Formula	Space group	System	Method	Remark	Result	measured
ordered Ta0.5Nb0.5N	-	slab cut parallel to the (010) plane, approximately 12 Å thick, indexed in the ordered unit cell, with C on the outermost N sites	GGA-PBE	-	mean distance to the nearest neighbour 2.030 Å; height between the outermost atoms 10.03 Å; distance from a replaced site to the nearest atom of the rest of the film 2.015 Å	-
orthorhombic Ga2AlAs3(010) surface	Imm2	t_film = 6.1 Å	BLYP+D3(BJ)	-	ionization potential 4.93 eV	-
gamma-Ni(001) surface	-	t_film = 8.7 Å	GGA-PBE	doubtful: it includes the strain energy of another functional's geometry	surface energy 2.22 J/m2	Ni (Fm-3m): mean surface energy = 2.28 J/m² (solid-vapor surface)
orthorhombic Pb2HfTiO6	Pmm2	Fe_Ti center, substitution level 1/4	GGA-PBEsol	-	lattice constant a 4.050 Å; lattice constant b 7.887 Å; lattice constant c 4.174 Å; mean distance from the doped site to its 5 nearest neighbours 1.938 Å; change in volume per atom -0.559 %	-